We ran DFT-PBEsol on a neutral N vacancy (site 1 of 3) in NbMo3CN3 [P3m1] (32-atom cell) and found that its average outward breathing displacement of the defect's nearest neighbours is 0.017 angstrom and its maximum atomic displacement in the host lattice is 0.072 angstrom.
When a neutral Mg-on-Ge antisite in Mg2GeSiO6 [R3] (40-atom cell) is calculated with DFT-PBEsol, the average outward breathing displacement of the defect's nearest neighbours is 0.121 angstrom and the maximum atomic displacement in the host lattice is 0.168 angstrom.
When neutral Vac_Ta (4-fold site) in Ta₃VO₁₀ [P4̄] (28 atoms per supercell) is calculated with DFT-PBEsol, the average outward breathing displacement of the defect's nearest neighbours is -0.339 angstrom and the maximum atomic displacement in the host lattice is 0.994 angstrom.
When a neutral Mg-on-In antisite in MgCdIn4O8 [F-43m] (28-atom cell) is calculated with DFT-PBEsol, the average outward breathing displacement of the defect's nearest neighbours is -0.045 angstrom and the maximum atomic displacement in the host lattice is 0.070 angstrom.
We ran DFT-PBE on neutral V_Zn in CdZnSeTe [Cm] (+2.25% biaxial strain in the (112̄0) plane of the ordered structure, 32-atom supercell) and found that its average outward breathing displacement of the defect's nearest neighbours is -0.093 angstrom and its maximum atomic displacement in the host lattice is 0.150 angstrom.
When neutral V_Mg in Mg₃ZnO₄ [Pm3̄m] (32 atoms per supercell) is calculated with DFT-r2SCAN, the average outward breathing displacement of the defect's nearest neighbours is 0.116 angstrom and the maximum atomic displacement in the host lattice is 0.130 angstrom.
When neutral V_Mo in molybdenum monophosphide [P3m1] (36 atoms per supercell) is calculated with DFT-PBEsol, the average outward breathing displacement of the defect's nearest neighbours is -0.052 angstrom and the maximum atomic displacement in the host lattice is 0.062 angstrom.
When neutral V_Si (site 3 of 5) in SnSi₅C₆ [P3m1] (48 atoms per supercell) is calculated with DFT-PBEsol, the average outward breathing displacement of the defect's nearest neighbours is 0.257 angstrom and the maximum atomic displacement in the host lattice is 0.294 angstrom.
We ran DFT-PBEsol on neutral V_N (site 1 of 4) in AlB₅N₆ [R3] (48 atoms per supercell) and found that its average outward breathing displacement of the defect's nearest neighbours is 0.142 angstrom and its maximum atomic displacement in the host lattice is 0.163 angstrom.
We ran DFT-PBE on neutral V_Sb (site 3 of 5) in Ga₄AlSb₅ [Cm] (30 atoms per supercell) and found that its average outward breathing displacement of the defect's nearest neighbours is -0.216 angstrom and its maximum atomic displacement in the host lattice is 0.666 angstrom.
We ran DFT-r2SCAN on neutral V_Y (site 2 of 2) in Y₂TaNbO₈ [C2] (24 atoms per supercell) and found that its average outward breathing displacement of the defect's nearest neighbours is 0.168 angstrom and its maximum atomic displacement in the host lattice is 0.311 angstrom.
When neutral V_Te in Mg₂TeS [P4̄m2] (32 atoms per supercell) is calculated with DFT-PBE, the average outward breathing displacement of the defect's nearest neighbours is -0.365 angstrom and the maximum atomic displacement in the host lattice is 0.370 angstrom.